DFT results

ZnPtCoMn [#216], neutral V$_\text{Zn}$ center, cell size N$_{atoms}$ = 32 by PBEsol → electronic density of states near the Fermi level (within about 0.4 eV) 0.890 states/eV per atom, spin polarisation near the Fermi level 22.64 %, total spin moment m$_{s}$ of the cell 32.66 μB, highest spin magnetic moment among all atomic sites 3.283 μB
Cr$_{3}$Ta$_{4}$ [#191], neutral V$_\text{Ta}$ center (15-fold site), cell size N$_{atoms}$ = 28 by HSE06 → electronic density of states near the Fermi level (within about 0.4 eV) 0.613 states/eV per atom
Sn$_{3}$Co$_{2}$V [#65] by PBEsol → electronic density of states near the Fermi level (within about 0.4 eV) 0.963 states/eV per atom, spin polarisation near the Fermi level 24.54 %, highest spin magnetic moment among all atomic sites 1.205 μB
VTi$_{2}$ZrN$_{4}$ [#166], S$_\text{N}$ center (next to 3 Ti and 3 Zr), 1 out of 16 by PBEsol → electronic density of states near the Fermi level (within about 0.4 eV) 0.479 states/eV per atom, spin polarisation near the Fermi level 0.11 %, total spin moment m$_{s}$ of the cell 0.211 μB, highest spin magnetic moment among all atomic sites 0.619 μB
CrTiN [#129], neutral V$_\text{N}$ center, cell size N$_{atoms}$ = 24 by PBEsol → electronic density of states near the Fermi level (within about 0.4 eV) 0.562 states/eV per atom
Ca$_{4}$Zn$_{2}$N$_{2}$BiSb [#139] by r²SCAN → electronic density of states near the Fermi level (within about 0.4 eV) 0.113 states/eV per atom, mixing enthalpy with respect to P4/mmm Ca$_{2}$ZnNSb and P4/mmm Ca$_{2}$ZnNBi 0.647 meV per atom
Al$_{5}$InN$_{5}$P [#156] by PBEsol → electronic density of states near the Fermi level (within about 0.4 eV) 0.056 states/eV per atom
SnW$_{3}$S$_{4}$Se$_{4}$ [#6], neutral Sn$_\text{W}$ center (next to 1 S and 5 Se), cell size N$_{atoms}$ = 24 by rVV10 → electronic density of states near the Fermi level (within about 0.4 eV) 0.424 states/eV per atom
Sn$_{3}$Hf$_{5}$ [#193] by HSE06 → electronic density of states near the Fermi level (within about 0.4 eV) 0.434 states/eV per atom
Ti4GeSb7 [Pm], neutral Sb vacancy (site 3 of 7), 24-atom cell by r²SCAN → electronic density of states near the Fermi level (within about 0.4 eV) 0.513 states/eV per atom
Mo$_{2}$SrSi$_{2}$C [#123], N$_\text{C}$ center, 1 out of 4 by vdW-DF3-opt2 → electronic density of states near the Fermi level (within about 0.4 eV) 0.511 states/eV per atom
Ga$_{2}$InCa$_{5}$ [#69], neutral Ca$_\text{i}$ center, cell size N$_{atoms}$ = 32 by r2SCAN+SOC → electronic density of states near the Fermi level (within about 0.4 eV) 0.648 states/eV per atom
Hf2ZrVSe8 [P2/m], Ti substituting for Hf (site 1 of 2), 1 in 4 by PBEsol → electronic density of states near the Fermi level (within about 0.4 eV) 0.301 states/eV per atom, spin polarisation near the Fermi level 53.11 %, total spin moment m$_{s}$ of the cell 2.235 μB, highest spin magnetic moment among all atomic sites 1.597 μB
WVS3Se [P3m1] by r2SCAN+D3(BJ) → electronic density of states near the Fermi level (within about 0.4 eV) 0.180 states/eV per atom, spin polarisation near the Fermi level -48.05 %, highest spin magnetic moment among all atomic sites 0.972 μB
PtTe [#166], Mo$_\text{Pt}$ center, 1 out of 14 by r2SCAN+rVV10 → electronic density of states near the Fermi level (within about 0.4 eV) 0.446 states/eV per atom
Al$_{5}$Ir$_{4}$Nb [#123], Sn$_\text{Al}$ center (site 3 of 3), 1 out of 20 by HSE06 → electronic density of states near the Fermi level (within about 0.4 eV) 0.247 states/eV per atom